DFT results

| formula | symmetry | method | bulk modulus B_0 [GPa] |
|---|---|---|---|
| Au2Ag3Sc3 | P-62m, #189 | r2SCAN | 96 |
| CrPO4 | Pnma, #62 | r²SCAN+U | 90 |